Computed values

InBi (P4/nmm), point defect Re_In, 12.5% Re-doped by DFT-PBEsol => avg. dopant–NN distance (12 neighbors) 3.289 Å, volumetric strain based on volume per atom -4.540 %